Computed values

tetragonal MoGe2; DFT-r2SCAN; bulk modulus 177 GPa
AlTi3O8 in P2/m; r2SCAN+U; bulk modulus 224 GPa
LaBi8Fe7(BO3)16 in P-1; r2SCAN+U; bulk modulus 132 GPa
Rh2InGa in Fm-3m; DFT-r2SCAN; bulk modulus 188 GPa
LiGdAg3Ir3(SO4)8 in P-1; DFT-r2SCAN; bulk modulus 57 GPa
M'-LuTaO4; DFT-r2SCAN; bulk modulus 135 GPa
Nb2Mn2FeSi in Cmcm; DFT-r2SCAN; bulk modulus 170 GPa
YNi2Cu3 in P6/mmm; DFT-r2SCAN; bulk modulus 141 GPa
WO3 in P6_3; DFT-r2SCAN; bulk modulus 51 GPa; vs observed: WO3 (P21/c): bulk modulus = 27 GPa
Fe3PdAl4 in P4/mmm; DFT-r2SCAN; bulk modulus 142 GPa
SrBe3O4 in P6322; DFT-r2SCAN; bulk modulus 148 GPa
Ti10Sn2C9 in R-3m; DFT-r2SCAN; bulk modulus 188 GPa
RbAl7O2N6 in I-4m2; r2SCAN+rVV10; bulk modulus 160 GPa
FeRuP in P-62m; DFT-r2SCAN; bulk modulus 220 GPa
orthorhombic Pt3Si; DFT-r2SCAN; bulk modulus 221 GPa
In7AlP8 in F-43m; r2SCAN+rVV10; bulk modulus 73 GPa
AgGaSe2 in P-4m2; r2SCAN+rVV10; bulk modulus 61 GPa; vs observed: AgGaSe2 (chalcopyrite, I-42d): bulk modulus = 65 GPa
brookite TiO2; DFT-r2SCAN; bulk modulus 216 GPa; vs observed: TiO2 (tetragonal): bulk modulus = 206 GPa (polycrystal, 293 K)
Pd5Hg in Cm; DFT-r2SCAN; bulk modulus 164 GPa
TiMoAl2Si2 in Amm2; DFT-r2SCAN; bulk modulus 146 GPa
TaCN3 in R-3c; DFT-r2SCAN; bulk modulus 285 GPa
InAlN2 in Pmc2_1; r2SCAN+rVV10; bulk modulus 175 GPa
Sc4P3 in I4/mmm; DFT-r2SCAN; bulk modulus 88 GPa
Mg2CdTeSe2 in Pmn2_1; r2SCAN+rVV10; bulk modulus 47 GPa